Simulation summary

Crystal  Symmetry  System  Theory  Remark  Substitutional energy [eV]
ordered Si3.5Ge1.5C2  P1  boron incorporated on the carbon sublattice (site 1 of 4), on 1 of 8 sublattice sites  MACE-MPA-0 (machine-learned potential)  -  0.1
B2PAs  Cm  selenium incorporated on the phosphorus sublattice, biaxially strained by +1.2% in the (10-10) plane ({211} in cubic notation), substituted fraction 1/9  hybrid DFT (HSE06)  doubtful  2.6
alpha-Li3N  -  oxygen incorporated on the nitrogen sublattice, on 1 of 8 sublattice sites  DFT (PBEsol)  -  -3.0
LiCdInSe3  Cm  chlorine incorporated on the selenium sublattice (next to 1 Cd, 2 In and 1 Li), on 1 of 18 sublattice sites  SevenNet-l3i5 (machine-learned potential)  -  -0.4
LaZnC  C2/m  aluminum incorporated on the zinc sublattice, on 1 of 8 sublattice sites  DFT (PBEsol)  -  -0.1
BaGe7P12  R-3  antimony incorporated on the germanium sublattice (6-fold site), on 1 of 14 sublattice sites  DFT (PBEsol)  -  0.8
Cd2ZnSeTe2  P3m1  iodine incorporated on the tellurium sublattice (site 3 of 4), on 1 of 16 sublattice sites  DFT (r2SCAN)  -  0.8
Cu10Sn3  P6_3/m  nickel incorporated on the copper sublattice (site 2 of 4), on 1 of 20 sublattice sites  DFT (r2SCAN)  doubtful  -0.1
NbRh  Pmma  cobalt incorporated on the rhodium sublattice (site 2 of 2), on 1 of 12 sublattice sites  BEEF-vdW  doubtful: it includes the strain energy of another functional's geometry  0.9
KBaSb  F-43m  Si substituting for Sb, 1 in 8  SCAN+rVV10  -  2.9
ZrTiSnS6  -  Sb substituting for S (site 1 of 2) in a sheet, 1 in 24  DFT (r2SCAN)  -  1.9
Nb12MoAl3  Pmmm  gallium incorporated on the aluminum sublattice (site 1 of 2), on 1 of 6 sublattice sites  DFT (r2SCAN)  -  -0.1
BaPtSi3  I4mm  gold incorporated on the platinum sublattice, on 1 of 5 sublattice sites  r²SCAN+rVV10  -  1.2
MgC2  P4_2/mnm  selenium incorporated on the magnesium sublattice, on 1 of 16 sublattice sites  hybrid DFT (HSE06)  -  5.2
Ca2SCl2  R-3m  selenium incorporated on the sulfur sublattice, on 1 of 7 sublattice sites  GAM  doubtful: it includes the strain energy of another functional's geometry  0.5
Pd5GaP  P4/mmm  Al substituting for Ga, 1 in 4  DFT (PBEsol)  -  -0.6
V3Al  P4/mmm  Cr substituting for V (9-fold site), 1 in 24  DFT (r2SCAN)  -  0.7
In2GaAl3P6  Pm  germanium incorporated on the indium sublattice (site 2 of 2), on 1 of 4 sublattice sites  mBEEF  doubtful: it includes the strain energy of another functional's geometry  1.4
TiRhZn  P-3m1  hafnium incorporated on the titanium sublattice, on 1 of 12 sublattice sites  hybrid DFT (HSE06)  -  0.1
InGa6As6Sb  Cm  Sn substituting for Ga (site 5 of 6), 1 in 18  r²SCAN-L  doubtful: it includes the strain energy of another functional's geometry  1.2
Zr8C5N3  R-3m  boron incorporated on the carbon sublattice (site 2 of 3), on 1 of 10 sublattice sites  SevenNet-l3i5 (machine-learned potential)  -  0.6
Mg2HgZnTe4  P-4m2  gallium incorporated on the zinc sublattice, on 1 of 4 sublattice sites  SevenNet-l3i5 (machine-learned potential)  -  0.5
Ca6As3O2  Fmmm  phosphorus incorporated on the arsenic sublattice (8-fold site), on 1 of 9 sublattice sites  DFT (PBEsol)  -  0.0
Co2FeSi  Fm-3m  zirconium incorporated on the cobalt sublattice, on 1 of 16 sublattice sites  MACE-MPA-0 (machine-learned potential)  -  1.3
Cd2Zn6S5Te3  P3m1  In substituting for Zn (site 5 of 6), 1 in 18  SevenNet-l3i5+D3(BJ) (machine-learned potential)  -  0.5
Pd7Ge  Fm-3m  gallium incorporated on the germanium sublattice, on 1 of 4 sublattice sites  DFT (r2SCAN)  -  -0.5
MgIrP  P2_1/c  iron incorporated on the iridium sublattice, on 1 of 8 sublattice sites  mBEEF  -  0.9
LaYAgZn  F-43m  Ni substituting for Ag, 1 in 8  hybrid DFT (HSE06)  -  0.1
HfNb6MoN8  Pmm2  tantalum incorporated on the niobium sublattice (site 3 of 6), on 1 of 12 sublattice sites  r²SCAN+SOC  doubtful: it includes the strain energy of another functional's geometry  0.1
4Hb-TaS2  P63/mmc  V substituting for Ta (site 1 of 2), 1 in 12  r²SCAN+D3(BJ)  -  0.1
Zr5In  P-62m  Mo substituting for Zr (next to 2 In and 10 Zr), 1 in 30  DFT (PBEsol)  -  0.9
cubic SrTiO3  Pm-3m  yttrium incorporated on the titanium sublattice, on 1 of 8 sublattice sites  DFT (PBEsol)  -  3.5